First-principles data

r²SCAN run on Be2Hg2Se3S (Pm, No. 6) (remark: doubtful) finished: static dielectric constant = 14.1